DFT results

1. tetragonal perovskite BaO3Ti, point defect La_Ba: HSE06 + a hydrogenic model with r2SCAN's band mass (remark: the perfect host is probably unstable at 0 K; less sure for a partly filled d or f shell; the host's gap is unsure; this method missed its lab check) charge-state transition level (+/0) referenced to the VBM 3.37 eV, charge-state transition level (+/0) under the CBM 0.00 eV
2. amorphous In-Zn-O with In:Zn = 2:1, In atom (neighbours O at 2.07, 2.11, 2.13, 2.21, 2.24 and 2.35 Å; nearest metal Zn at 3.06 Å; 2.6 Å from the defect) at interstitial H (charge +1; as a hydroxyl; nearest metals Zn at 2.3 Å, In at 2.6 Å, In at 2.6 Å, Zn at 2.6 Å and In at 2.9 Å): LAK on r2SCAN geometries (remark: such values missed their lab check, which had only other elements; a learned potential made the glass) ¹¹⁵In quadrupolar coupling constant C_Q 211 MHz, quadrupolar asymmetry parameter ηQ 0.61
3. gaseous Sn(acac), name: (acetylacetonato)tin: ωB97X-D3(BJ) centre-to-ligand Sn–O distance 2.157 Å, bond angle ∠(O–Sn–O) 84 °
4. O vacancy near the interface of Al2O3 on cation-terminated In0.5Ga0.5As(001), 0.8 Å into the amorphous Al2O3 from interface 2, the lower cation-terminated (001) face of In0.5Ga0.5As against Al2O3, at a site bonded to 1 Al + 1 Ga + 1 In: HISS (remark: one site in one model; includes a wider rearrangement of the stack; a lower structure may be missing; the same calculation in HSE06 missed its lab check) Fermi level position above the In0.5Ga0.5As VBM where the stable charge state changes between +2 and 0 0.23 eV
5. amorphous In-Ga-O with In:Ga = 3:1, O atom (bonded to 3 In; 3.30 Å from the defect) at interstitial H (charge +1; as a hydroxyl; nearest metals Ga at 2.3 Å, In at 2.6 Å, In at 2.8 Å, In at 3.0 Å and In at 3.0 Å): r2SCAN (remark: not checked against measurements; a learned potential made the glass; without the cell's charged background, about 0.2 eV higher per unit of positive charge; with the core hole its sign may differ) initial-state O 1s core-level binding energy shift relative to the O average in the defect-free film -0.46 eV, initial-state O 1s core-level shift (CLS) from the same atom's binding energy in the pristine structure 0.02 eV
6. amorphous SiO2 film with TiN(001) top and bottom electrodes and 1.7 × 10¹⁴ cm⁻² of extra oxygen, Si atom (bonded to 5 O at 1.71 to 1.90 Å and 1 N at 1.98 Å; bonded to the added O; 2.1 Å into the amorphous SiO2 from the electrode's outer plane) at interstitial O (2.0 Å into the amorphous SiO2 from the electrode's outer plane) in a stack: PBEsol ΔSCF on r2SCAN geometries (remark: atoms' shifts narrowly missed their lab check; one small model of the interface; the shift's zero is unsure by a few tenths of an eV; the frozen core made Si's shifts 12% too large in test molecules) ΔBE(Si 2p) vs. the defect-free a-SiO2 average at 3–5.5 Å from the metal -0.67 eV, Si 2p binding-energy shift excluding final-state screening, referenced to the average 3 to 5.5 Å from the metal in amorphous SiO2 without the defect 0.21 eV, final-state term of ΔEB(Si 2p) relative to the mean EB at 3–5.5 Å from the metal in defect-free amorphous SiO2 -0.88 eV
7. hydroxylated monoclinic HfO2(-111) surface (2.3 terminal OH/nm², 2.3 bridging OH/nm²), Hf atom (in C2H6HfO2; bonded to 2 O, and to 3 O of the surface) of the adsorbed product of the step O-H* + O-Hf(OMe)3* → (O)2Hf(OMe)2* + MeOH (earlier: Hf(OMe)4 monomer binds at O-H and loses OMe as MeOH), at a coverage of 0.76/nm²: HSE06 ΔSCF on r2SCAN+rVV10 geometries (remark: not checked against measurements; the product may have lower forms; less sure for a transition metal in a compound) core-level Hf 4f7/2 binding-energy shift (relative to Hf bonded to 4 O in gaseous Hf(OMe)4) -0.46 eV
8. amorphous In-Zn oxide (In:Zn = 1:2), O atom (bonded to 2 In and 2 Zn; 2.97 Å from the defect) at interstitial H (charge +1; as a hydroxyl; nearest metals Zn at 2.5 Å, Zn at 2.5 Å, In at 2.7 Å, In at 2.9 Å and Zn at 3.1 Å): r2SCAN (remark: such values missed their lab check; a learned potential made the glass; includes a lasting rearrangement of the glass) C_Q (e²qQ/h) of ¹⁷O -2.12 MHz, quadrupolar asymmetry parameter ηQ 0.23
9. InGaZnO4 (amorphous, low density, 4.75 g/cm³), In atom (with a share of the trapped electrons; neighbours O at 2.13, 2.14, 2.18 and 2.19 Å; nearest metal Ga at 2.66 Å; 2.27 Å from the defect) at an O vacancy holding one H (charge -1; as H on metal; the missing O was bonded to 1 In and 2 Ga; nearest metals Ga at 1.6 Å, Ga at 1.8 Å, In at 2.3 Å, Zn at 3.2 Å and Zn at 3.2 Å): r2SCAN ΔSCF (remark: not checked against measurements; a learned potential made the glass; metals trap two of the electrons, and in HSE06 such forms are almost never as stable as charge +1; without the cell's charged background, about 0.2 eV higher per unit of positive charge) ΔBE(In 3d) relative to the In mean in the defect-free film -0.13 eV
10. clean Si0.75Ge0.25(001)-(2×1) surface of a layer commensurate with the silicon lattice (−1.0% in-plane strain), reaction SiH2Cl2(g) → SiHCl2* + H* (dissociative adsorption) at the two atoms of one dimer (bare Ge and bare Ge), 2.36 nm² supercell: transition-state theory on RPBE//r2SCAN+rVV10 (remark: r2SCAN+rVV10 missed its lab check on barriers; one random arrangement of the alloy) decadic logarithm of the rate per available site in 1/s, from the gas phase over the barrier, at 1 Torr and 400 °C -5.2, decadic logarithm of the rate per available site in 1/s, from the gas phase over the barrier, at 1 Torr and 600 °C -3.6, decadic logarithm of the rate per available site in 1/s, from the gas phase over the barrier, at 1 Torr and 800 °C -2.6, decadic logarithm of the rate per available site in 1/s, from the gas phase over the barrier, at 1 Torr and 1000 °C -1.8
11. rutile O2Sn, point defect N_O, charge 0, spin 1/2, about C2v symmetry, nucleus: O with 3 Sn at 2.05 to 2.08 Å, 3.21 Å from the atom with the most spin, mean of 2 alike: DD-PBE0 on HSE06 geometries Fermi contact hyperfine coupling a_iso of ¹⁷O 2.18 MHz, electron–nuclear dipolar coupling constant T for ¹⁷O (A∥ = A_iso + 2T) 0.26 MHz, e²qQ/h for ¹⁷O 6.45 MHz, spin-up minus spin-down electron count in the atom's Voronoi cell -0.003 electrons
12. solid Gd(C12H22NO2)3 (C12H22NO2 has SMILES CCC(C=C([O-])C(C)(C)C)=NCCOC), molecular crystal, space group P-1, Z = 2 in the primitive cell, hypothetical structure based on the Nd analogue: PBE0-D4//rev-vdW-DF2 (remark: the same calculation in rev-vdW-DF2 missed its lab check on differences between like compounds) magnitude of the static lattice energy (vibrations neglected) 146.4 kJ/mol, approximate solid-to-gas enthalpy change at 298 K (static energy change − 2RT) 141.4 kJ/mol, D4 vdW part of the vibrationless sublimation energy 186.3 kJ/mol
13. alpha-Al2O3, point defect Zn_Al, charge +1, spin 1, about C3 symmetry, nucleus: Al with 6 O at 1.84 to 1.98 Å, 1.9 Å from the atom with the most spin, mean of 3 alike: HSE06 (remark: the sign means little, as η is near 1) ²⁷Al CQ -2.30 MHz, electric field gradient asymmetry parameter 0.93
14. PF2(ads) → PF(ads) + F(ads) on Si-terminated tetragonal MoSi2(112): harmonic transition-state theory on r2SCAN+rVV10//rev-vdW-DF2 (remark: the same calculation in rev-vdW-DF2 missed its lab check on barriers) log10 of the rate constant of the forward reaction in s⁻¹ at 200 °C 4.3, log10 of the rate constant of the forward reaction in s⁻¹ at 300 °C 5.7, log10 of the rate constant of the forward reaction in s⁻¹ at 400 °C 6.7, log10 kb (s⁻¹ per site, unit coverages) at 300 °C -7.8
15. reaction MoH2Cp2* + O* → MoH2(cyclo[CCHCHCHCH])(Cp)* + OH* on Mo(110): RPBE//rev-vdW-DF2 (remark: this method puts whole depositions too far uphill) reaction energy for separately adsorbed reactants and products -1.28 eV
16. gas-phase reaction Fe(CO)4(CNMe) → Fe(CO)3(CNMe) + CO, CNMe: methyl isocyanide: ωB97M-V//PBE0-D3(BJ) (remark: this method missed its lab check; unsure, as CCSD(T) disagrees; a ground state's spin is unsure) BDE at 298 K 131.3 kJ/mol, G(products) − G(reactants) at 298 K and 1 bar 71 kJ/mol, G(products) − G(reactants) at 500 K and 1 bar 30 kJ/mol, G(products) − G(reactants) at 700 K and 1 bar -10 kJ/mol